Calculated properties

PBEsol gives a (010)-oriented orthorhombic Fe-Ni compound Fe4Ni surface (space group Fmmm) (5.9 Å slab) a specific surface energy of 2.68 J/m^2.
PBE predicts that the (11-20) surface of CoFe (space group P-6m2) (8.7 Å film) has a specific surface energy of 1.95 J/m^2.
MACE-MPA-0 (machine-learned potential) gives a (10-10) slab of indium(III) nitride (InN) (9.3 Å slab) a specific surface energy of 1.25 J/m^2.
MACE-MPA-0 (machine-learned potential) gives a (11-20) slab of rhombohedral Ti2CoCuSb2 (titanium cobalt copper antimonide) (space group R3m) (4.2 Å slab) a specific surface energy of 1.18 J/m^2.